formula & theory & remark & result \\
\hline
reaction AlCpI2* → AlCpI* + I* on Al/Ir-terminated IrAl(110) & optB88-vdW//rev-vdW-DF2 & the same calculation in rev-vdW-DF2 missed its lab check; no saddle was found on the path & energy of the proposed path's top above the adsorbed reactant 0.29 eV; energy of the proposed path's top relative to the gas-phase reactant -3.14 eV \\
Ta(NH)F* → Ta(HF)N* on the N-terminated ε-TaN(10$\bar{1}$1) surface & rev-vdW-DF2 & this method missed its lab check; no saddle, and the path may rise further; the top lies below the separated reactants or products & energy of the proposed path's top above the adsorbed reactant 2.68 eV \\